Computed values

1. a shorted capacitor of polar (Pca21) Hf0.5Zr0.5O2 (001) between Ti-ended TiN(111) electrodes, 8 cation planes thick, ordered alloy, rock-salt TiN strained to fit the film, single domain, polarization counted from cubic fluorite, with Al in place of all the outermost cations and 1/2 O removed for each outermost cation at its top interface, polarized toward the top interface: PBEsol with a finer k-mesh on r²SCAN+rVV10 geometries (remark: the same calculation in HSE06 missed its lab check; an interface reacted) Schottky barrier for electrons ΦBn (P away from the contact) 0.72 eV, conduction-band offset from the electrode Fermi level (P toward the interface) 0.47 eV, Φp (P pointing away from the interface) 3.30 eV, p-type SBH (polarization into the interface) 3.56 eV
2. a shorted capacitor of polar (Pca21) ZrO2 (001) between B-ended TiB2(0001) electrodes, 8 cation planes thick, AlB2-type TiB2 strained to fit the film, abrupt single-domain model, polarization counted from cubic fluorite: RPBE on r²SCAN+rVV10 geometries (remark: the same calculation in HSE06 missed its lab check) Schottky barrier for electrons ΦBn (P away from the contact) 1.37 eV, conduction-band offset from the electrode Fermi level (P toward the interface) 2.03 eV, Φp (P pointing away from the interface) 2.62 eV, p-type SBH (polarization into the interface) 1.96 eV
3. shorted capacitor of wurtzite Al0.67Sc0.33N (0001) on Pt(111) and under Nb-ended NbN(111), 8 cation planes thick, ordered alloy with zigzag chains of the rarer cation, fcc Pt and rock-salt NbN strained to fit the film, abrupt single-domain model, polarized toward the top interface: PBEsol on r²SCAN+rVV10 geometries (remark: the same calculation in HSE06 missed its lab check; the top electrode is strained by up to 5.0%; a band edge is near the Fermi level in r2SCAN+rVV10, so carriers may spill into the film) Schottky barrier for electrons ΦBn (P away from the contact) 1.30 eV, conduction-band offset from the electrode Fermi level (P toward the interface) 0.06 eV, Φp (P pointing away from the interface) 1.11 eV, p-type SBH (polarization into the interface) 2.36 eV
4. a shorted capacitor of wurtzite Ga0.67Sc0.33N (0001) between W-ended WN(0001) electrodes, 8 cation planes thick, ordered alloy with zigzag chains of the rarer cation, NiAs-type WN strained to fit the film, single domain: PBEsol with a finer k-mesh on r²SCAN+rVV10 geometries (remark: the same calculation in HSE06 missed its lab check; an interface reacted) Schottky barrier for electrons ΦBn (P away from the contact) 0.89 eV, conduction-band offset from the electrode Fermi level (P toward the interface) 0.89 eV, Φp (P pointing away from the interface) 2.12 eV, p-type SBH (polarization into the interface) 2.12 eV
5. (001)-oriented ferroelectric KNbO3 film (P4mm) sandwiched between short-circuited rhodium-terminated RhAl(001) electrodes, 16 cation planes thick, ending in NbO2 below and KO above, CsCl-type RhAl strained to fit the film, abrupt single-domain model, polarized toward the top interface: HSE06 band edges on the r²SCAN+rVV10 line-up (remark: this method missed its lab check; the electrode is strained by up to 5.6%; sensitive to the k-mesh; carriers spilled into the film in r2SCAN+rVV10, so barriers and fields reflect a pinned band edge, not the interface) Schottky barrier for electrons ΦBn (P away from the contact) 0.21 eV, conduction-band offset from the electrode Fermi level (P toward the interface) -0.01 eV, Φp (P pointing away from the interface) 2.71 eV, p-type SBH (polarization into the interface) 2.92 eV
6. ferroelectric o-phase (Pca21) HfO2 (001) layer between two grounded N-terminated TaN (111) contacts, 8 cation planes thick, rock-salt TaN strained to fit the film, abrupt single-domain model, polarization counted from cubic fluorite: PBEsol on r²SCAN+rVV10 geometries (remark: the same calculation in HSE06 missed its lab check; an electrode reconstructed) Schottky barrier for electrons ΦBn (P away from the contact) 1.32 eV, conduction-band offset from the electrode Fermi level (P toward the interface) 3.24 eV, p-type SBH (polarization into the interface) 1.25 eV
7. a shorted capacitor of wurtzite Al0.67Sc0.33N (0001) on Pt(111) and under W(110), 8 cation planes thick, ordered alloy with zigzag chains of the rarer cation, fcc Pt and bcc W strained to fit the film, abrupt single-domain model, polarized toward the top interface: PBEsol on r²SCAN+rVV10 geometries (remark: the same calculation in HSE06 missed its lab check; an electrode reconstructed) Schottky barrier for electrons ΦBn (P away from the contact) 1.50 eV, conduction-band offset from the electrode Fermi level (P toward the interface) 1.16 eV, Φp (P pointing away from the interface) 1.24 eV, p-type SBH (polarization into the interface) 1.57 eV
8. zero-bias (short-circuit) capacitor with Pt(110) contacts on both sides of a P21/c HfO2(001) layer, 8 cation planes thick, clamped to the polar phase's lattice, twofold axis a along the polar phase's long axis, fcc Pt strained to fit the film, abrupt single-domain model: TASK on r²SCAN+rVV10 geometries (remark: the same calculation in HSE06 missed its lab check; the electrode is strained by up to 6.2%; an electrode reconstructed) mean electron SBH of the two contacts 2.80 eV, mean VBO of the two electrode interfaces (EF − EV) 2.68 eV
9. ferroelectric o-phase (Pca21) HfO2 (001) layer between two grounded Ti-terminated TiC (111) contacts, 8 cation planes thick, rock-salt TiC strained to fit the film, abrupt single-domain model, polarization counted from cubic fluorite: PBEsol with a finer k-mesh on r²SCAN+rVV10 geometries (remark: the same calculation in HSE06 missed its lab check; the film became distorted at an interface) Schottky barrier for electrons ΦBn (P away from the contact) 0.92 eV, conduction-band offset from the electrode Fermi level (P toward the interface) 0.47 eV, Φp (P pointing away from the interface) 3.43 eV, p-type SBH (polarization into the interface) 3.88 eV
10. VN(001)/P4mm-KNbO3(001)/VN(001) capacitor under short-circuit boundary conditions, 16 cation planes thick, ending in NbO2 below and KO above, rock-salt VN strained to fit the film, started as one domain, polarized toward the top interface, polarity named as it started: r²SCAN+rVV10 (remark: the same calculation in HSE06 missed its lab check; the film split into two opposed domains, so its polarization and field are only means; carriers spilled into the film in r2SCAN+rVV10, so barriers and fields reflect a pinned band edge, not the interface; rough, as the potential in the film isn't linear) Schottky barrier for electrons ΦBn (P away from the contact) -0.33 eV, conduction-band offset from the electrode Fermi level (P toward the interface) -0.68 eV, Φp (P pointing away from the interface) 2.25 eV, p-type SBH (polarization into the interface) 2.60 eV
11. short-circuited asymmetric capacitor of tetragonal PbTiO3 (001) (P4mm) on SrRuO3(001) with SrO termination, topped by Al(001), 17 cation planes thick, ending in TiO2, cubic perovskite SrRuO3 and fcc Al strained to fit the film, abrupt single-domain model, polarized away from the top interface, reached by spontaneous reversal from the opposite polarity: spin-polarized r²SCAN+rVV10 on geometries relaxed without spin (remark: the same calculation in HSE06 missed its lab check; an electrode reconstructed; carriers spilled into the film in r2SCAN+rVV10, so barriers and fields reflect a pinned band edge, not the interface) Schottky barrier for electrons ΦBn (P away from the contact) -0.14 eV, conduction-band offset from the electrode Fermi level (P toward the interface) -0.13 eV, Φp (P pointing away from the interface) 2.13 eV, p-type SBH (polarization into the interface) 2.12 eV
12. Pt(111)/Pca2_1-Hf0.5Zr0.5O2(111)/Pt(111) junction in short circuit, 6 cation planes thick, ordered alloy, fcc Pt strained to fit the film, abrupt single-domain model, polarization counted from cubic fluorite, with Si in place of all the outermost cations at its top interface, polarized toward the top interface: LDA on r²SCAN+rVV10 geometries (remark: the same calculation in HSE06 missed its lab check; an electrode reconstructed; rough, as the potential in the film isn't linear) Schottky barrier for electrons ΦBn (P away from the contact) 1.89 eV, conduction-band offset from the electrode Fermi level (P toward the interface) 1.48 eV, Φp (P pointing away from the interface) 2.03 eV, p-type SBH (polarization into the interface) 2.43 eV
13. parallel-plate capacitor of wurtzite-type Al0.67Sc0.33N(0001) with both Pt(111) plates grounded, 8 cation planes thick, ordered alloy with zigzag chains of the rarer cation, fcc Pt strained to fit the film, abrupt single-domain model, with W in place of the metal of the electrode's first plane at its top interface, polarized away from the top interface: RPBE on r²SCAN+rVV10 geometries (remark: the same calculation in HSE06 missed its lab check) Schottky barrier for electrons ΦBn (P away from the contact) 0.58 eV, conduction-band offset from the electrode Fermi level (P toward the interface) 2.05 eV, Φp (P pointing away from the interface) 2.49 eV, p-type SBH (polarization into the interface) 1.02 eV
14. ferroelectric orthorhombic (Pca2_1) Hf0.5Zr0.5O2(001) sandwiched between RuAl(110) electrodes under short-circuit conditions, 8 cation planes thick, ordered alloy, CsCl-type RuAl strained to fit the film, abrupt single-domain model, polarization counted from cubic fluorite, with 1/2 N added for each outermost cation at its top interface, polarized away from the top interface: PBEsol with a finer k-mesh on r²SCAN+rVV10 geometries (remark: the same calculation in HSE06 missed its lab check) Schottky barrier for electrons ΦBn (P away from the contact) 1.52 eV, conduction-band offset from the electrode Fermi level (P toward the interface) 1.45 eV, Φp (P pointing away from the interface) 2.53 eV, p-type SBH (polarization into the interface) 2.60 eV
15. TaN(111)/t-ZrO2(100)/TaN(111) capacitor (P42/nmc film, Ta-terminated electrodes) under short-circuit boundary conditions, 8 cation planes thick, clamped to the polar phase's lattice, pseudocubic indices, fourfold axis in the plane along the polar phase's long axis, rock-salt TaN strained to fit the film, abrupt single-domain model: LDA on r²SCAN+rVV10 geometries (remark: the same calculation in HSE06 missed its lab check; an electrode reconstructed; a band edge may be pinned at the Fermi level) mean electron SBH of the two contacts 0.32 eV, mean VBO of the two electrode interfaces (EF − EV) 3.69 eV
16. a shorted capacitor of wurtzite AlN (0001) between Pt(111) electrodes, 8 cation planes thick, fcc Pt strained to fit the film, abrupt single-domain model, with 1/3 N removed and 1/3 O added for each outermost cation at its top interface, polarized toward the top interface: PBEsol on r²SCAN+rVV10 geometries (remark: the same calculation in HSE06 missed its lab check; an electrode reconstructed) Schottky barrier for electrons ΦBn (P away from the contact) 2.97 eV, conduction-band offset from the electrode Fermi level (P toward the interface) 2.24 eV, Φp (P pointing away from the interface) 1.23 eV, p-type SBH (polarization into the interface) 1.95 eV
17. a shorted capacitor of polar (Pca21) HfO2 (001) between Ti-ended TiN(111) electrodes, 8 cation planes thick, rock-salt TiN strained to fit the film, abrupt single-domain model, polarization counted from cubic fluorite, with 1/2 O removed and 1/2 N added for each outermost cation at its top interface, polarized toward the top interface: LDA on r²SCAN+rVV10 geometries (remark: the same calculation in HSE06 missed its lab check; a band edge is near the Fermi level in r2SCAN+rVV10, so carriers may spill into the film; electrons in the film probably pin an interface's barrier) Schottky barrier for electrons ΦBn (P away from the contact) 0.82 eV, conduction-band offset from the electrode Fermi level (P toward the interface) 0.26 eV, Φp (P pointing away from the interface) 3.44 eV, p-type SBH (polarization into the interface) 4.00 eV
18. ferroelectric o-phase (Pca21) HfO2 (001) layer between two grounded N-terminated WN (0001) contacts, 8 cation planes thick, NiAs-type WN strained to fit the film, abrupt single-domain model, polarization counted from cubic fluorite: LDA on r²SCAN+rVV10 geometries (remark: the same calculation in HSE06 missed its lab check; the electrode is strained by up to 6.7%; an electrode reconstructed) Schottky barrier for electrons ΦBn (P away from the contact) 1.42 eV, p-type SBH (polarization into the interface) 0.07 eV
19. TiN/AlN/TiN stack in short circuit ((0001)-oriented wurtzite film, Ti-terminated (111) electrodes), 8 cation planes thick, rock-salt TiN strained to fit the film, abrupt single-domain model, with 1/3 N removed for each outermost cation at its top interface, polarized toward the top interface: LDA on r²SCAN+rVV10 geometries (remark: the same calculation in HSE06 missed its lab check; sensitive to spin) Schottky barrier for electrons ΦBn (P away from the contact) 1.94 eV, conduction-band offset from the electrode Fermi level (P toward the interface) 1.58 eV, Φp (P pointing away from the interface) 2.38 eV, p-type SBH (polarization into the interface) 2.74 eV
20. short-circuited W(110)/HfO2(001)/W(110) capacitor with a polar Pca2_1 film, 8 cation planes thick, bcc W strained to fit the film, abrupt single-domain model, polarization counted from cubic fluorite, with 1/2 O removed for each outermost cation at its top interface, polarized away from the top interface: RPBE on r²SCAN+rVV10 geometries (remark: the same calculation in HSE06 missed its lab check) Schottky barrier for electrons ΦBn (P away from the contact) 1.71 eV, conduction-band offset from the electrode Fermi level (P toward the interface) 2.22 eV, Φp (P pointing away from the interface) 2.88 eV, p-type SBH (polarization into the interface) 2.36 eV
21. a shorted capacitor of polar (Pca21) Hf0.5Zr0.5O2 (001) between Si-ended CoSi2(001) electrodes, 8 cation planes thick, ordered alloy, fluorite-type CoSi2 strained to fit the film, abrupt single-domain model, polarization counted from cubic fluorite, with 1 O added for each outermost cation at its top interface, polarized away from the top interface: r²SCAN+rVV10 (remark: the same calculation in HSE06 missed its lab check; the electrode is strained by up to 5.1%) Schottky barrier for electrons ΦBn (P away from the contact) 1.41 eV, conduction-band offset from the electrode Fermi level (P toward the interface) 1.49 eV, Φp (P pointing away from the interface) 3.17 eV, p-type SBH (polarization into the interface) 3.09 eV
22. a shorted capacitor of wurtzite Al0.86Sc0.14N (0001) between N-ended WN(0001) electrodes, 8 cation planes thick, ordered alloy with zigzag chains of the rarer cation, NiAs-type WN strained to fit the film, abrupt single-domain model: HSE06 band edges on the r²SCAN+rVV10 line-up (remark: this method missed its lab check; an electrode reconstructed) Schottky barrier for electrons ΦBn (P away from the contact) 3.34 eV, conduction-band offset from the electrode Fermi level (P toward the interface) 3.67 eV, Φp (P pointing away from the interface) 1.52 eV, p-type SBH (polarization into the interface) 1.19 eV
23. shorted metal-insulator-metal capacitor with CoAl(110) electrodes and a wurtzite Ga0.67Sc0.33N(0001) dielectric, 8 cation planes thick, ordered alloy with zigzag chains of the rarer cation, CsCl-type CoAl strained to fit the film, abrupt single-domain model: LDA on r²SCAN+rVV10 geometries (remark: the same calculation in HSE06 missed its lab check; the electrode is strained by up to 6.6%) Schottky barrier for electrons ΦBn (P away from the contact) 1.04 eV, conduction-band offset from the electrode Fermi level (P toward the interface) 1.71 eV, Φp (P pointing away from the interface) 2.06 eV, p-type SBH (polarization into the interface) 1.39 eV
24. Ir(111)/Pca2_1-Hf0.5Zr0.5O2(111)/Ir(111) junction in short circuit, 6 cation planes thick, ordered alloy, fcc Ir strained to fit the film, abrupt single-domain model, polarization counted from cubic fluorite, with 1 O removed for each outermost cation at its top interface, polarized away from the top interface: PBEsol with a finer k-mesh on r²SCAN+rVV10 geometries (remark: the same calculation in HSE06 missed its lab check) Schottky barrier for electrons ΦBn (P away from the contact) 1.37 eV, conduction-band offset from the electrode Fermi level (P toward the interface) 1.87 eV, Φp (P pointing away from the interface) 2.64 eV, p-type SBH (polarization into the interface) 2.14 eV